optB86b-vdW+SOC gives Pd8NiPt in Cmmm (remark: doubtful: it includes the strain energy of another functional's geometry) an energy relative to the composition-weighted average of Pd4Ni and Pd4Pt in their I4/mmm forms of -0.454 meV atom⁻¹.